Simulation summary

formula	symmetry	theory	remark	bulk modulus B [GPa]
Mn1 O6 Se1 Sr2	I4/m, No. 87	DFT (PBEsol)	not the ground state	167
ordered LuTlS0.5Se1.5	P3m1, No. 156	PET-OMAD-S (machine-learned potential)	-	44
Au7 V1	Fm-3m, No. 225	HSE06 hybrid DFT	-	137
Li2 O2 Sr1	I41/amd, No. 141	LDA+U	-	79
Bi3 Cd2 Sb1 Si2	C2, No. 5	SevenNet-l3i5 (machine-learned potential)	-	34
Al1 Au1 Ti1	F-43m, No. 216	PET-OMAD-S (machine-learned potential)	-	134
Fe2 Pd1	Cmmm, No. 65	r2SCAN meta-GGA	doubtful: it relaxed to a cell whose proportions differ from the given one's by over 8%	172
Ga1 Ge1 Ru2	P4/mmm, No. 123	HSE06 hybrid DFT	-	238
Ag2HgSiSTe3	Cm	DFT (PBEsol)	-	34
Au1 N1 Ti3	Pm-3m, No. 221	PET-OMat-S (machine-learned potential)	-	178
Al1 Nb8	Fmmm, No. 69	GFN1-xTB (tight binding)	-	112
Al1 B8 Mg3	P6/mmm, No. 191	HSE06 hybrid DFT	-	165
ordered Hf0.5Ti0.25Zr0.25N	P2/m, No. 10	DFT (PBEsol)	-	274
Sr1 Y1 Zn1	P4/nmm, No. 129	MACE-MPA-0 (machine-learned potential)	-	27
Hf1 Nb1 Rh6	P4/mmm, No. 123	DFT (PBEsol)	-	264
C2 S1 Sc4 Zn1	P-6m2, No. 187	DFT (PBEsol)	-	82
Ag1 Cu1 Mg1 Se4 Si1	I-4, No. 82	HISS	-	59
palladium monosilicide	P4/nmm, No. 129	PET-OMAD-S (machine-learned potential)	-	160
Ir2 Sn1 Y1	I4/mmm, No. 139	MACE-MPA-0 (machine-learned potential)	-	158
ordered Ta0.5Nb0.5W3	Cmmm, No. 65	PET-OMat-S (machine-learned potential)	-	265
B4 Fe6 Mn1 Pd1	Amm2, No. 38	PET-OMat-S (machine-learned potential)	-	196
F2 H1 Li3	Immm, No. 71	SevenNet-0 (machine-learned potential)	-	36
Al1 La1 Mg1 Pd2	I-4m2, No. 119	HSE06 hybrid DFT	-	84
CaCd2As2	P-3m1	PET-OMAD-S (machine-learned potential)	-	54
Be1 Cu2 Ge1 Se4	I-42m, No. 121	PET-OMat-S (machine-learned potential)	-	64
Na2 Pb1 Se2	P-3m1, No. 164	DFT (PBEsol)	-	36
S6 Te1 Zn7	Imm2, No. 44	DFT (PBEsol)	-	73
Fe1 Pt4	I4/m, No. 87	EAM (force field)	-	283
Ba2 Bi2 Ca1	P-3m1, No. 164	DFT (PBEsol)	-	27
O8 Sn1 Zr3	Immm, No. 71	r2SCAN meta-GGA	-	213
Hf1 In6	Fm-3m, No. 225	DFT (PBEsol)	-	61
Ag1 Bi1 Mg1	P4/nmm, No. 129	WC	-	56